Calculated properties

When the aqueous [ZrCl(OH)₄(H₂O)]⁻ ion (distorted octahedral, singlet) is calculated with B3LYP-D4/C-PCM with no outer waters, the bond distance between Zr and Cl is 2.668 Å, the d_min(Zr–OH) is 2.020 Å, the maximum Zr–O bond length to a hydroxide ligand is 2.057 Å and the distance between zirconium and the coordinated water oxygen is 2.400 Å.